At the DFT (r2SCAN) level, the francium lead fluoride Fr₆PbF₈ [R3̄] shows a shortest Pb–F distance of 2.48 angstrom and a shortest Fr–F distance of 3.03 angstrom.
At the DFT (r2SCAN) level, the lanthanum tin fluoride LaSnF₇ [P2₁/c] shows a shortest Sn–F distance of 1.97 angstrom and a shortest La–F distance of 2.32 angstrom.
At the DFT (r2SCAN) level, Ba2Ca2Ni3C5 [C2/m] shows a minimum C–C interatomic distance of 1.29 angstrom, a shortest Ni–C distance of 1.80 angstrom, a shortest Ca–C distance of 2.58 angstrom and a shortest Ba–C distance of 2.88 angstrom.
According to r2SCAN+rVV10, the cesium magnesium scandium sulfide CsMgScS₃ [Cmcm] has a shortest Mg–S distance of 2.37 angstrom, a shortest Sc–S distance of 2.63 angstrom and a shortest Cs–S distance of 3.48 angstrom.
According to DFT (r2SCAN), TaNbAs2 [Imm2] has a shortest Ta–As distance of 2.61 angstrom and a shortest Nb–As distance of 2.62 angstrom.
At the DFT (r2SCAN) level, the thulium palladium germanide TmPd₂Ge [Pnma] shows a shortest Pd–Ge distance of 2.50 angstrom and a shortest Tm–Ge distance of 2.95 angstrom.
According to DFT (r2SCAN), the copper titanium sulfide CuTi₄S₈ [F4̄3m] has a shortest Cu–S distance of 2.24 angstrom and a shortest Ti–S distance of 2.41 angstrom.
According to r2SCAN+U, SrCa₇Mn₇TiO₂₄ [R3m] has a shortest Mn–O distance of 1.84 angstrom, a shortest Ti–O distance of 1.90 angstrom, a shortest Ca–O distance of 2.60 angstrom and a shortest Sr–O distance of 2.68 angstrom.
According to r2SCAN+U, the bismuth chromium titanium oxide BiCrTiO₆ [P4₂nm] has a shortest Ti–O distance of 1.94 angstrom, a shortest Cr–O distance of 1.98 angstrom and a shortest Bi–O distance of 2.10 angstrom.
According to r2SCAN+rVV10, NaRuH₂Cl₈ [C2/m] has a shortest H–Cl distance of 1.30 angstrom, a shortest Ru–Cl distance of 2.30 angstrom and a shortest Na–Cl distance of 2.75 angstrom.
According to r2SCAN+rVV10, the rubidium sodium yttrium bromide Rb₂NaYBr₆ [P2₁/c] has a shortest Y–Br distance of 2.78 angstrom, a shortest Na–Br distance of 2.88 angstrom and a shortest Rb–Br distance of 3.41 angstrom.
According to DFT (r2SCAN), SrY2S3 [Immm] has a shortest Y–S distance of 2.78 angstrom and a shortest Sr–S distance of 2.85 angstrom.